DFT results

Task: estimate the r²SCAN+rVV10 result for a top Si atom (originally bonded to 4 O) carrying 2 OCH3 (the surface has 2 H on its O atoms) on a-SiO2, 1.4 free OH per square nanometre (surface unit cell of 1.45 nm²) (remark: a state may be metastable; another Si also takes a fifth neighbour, which the equation doesn't show; one patch of a glass that a learned potential made; the site is in a strained three-membered ring; the surface is metastable, as it has a lower form).
Answer: outward displacement of the Si atom -0.15 angstrom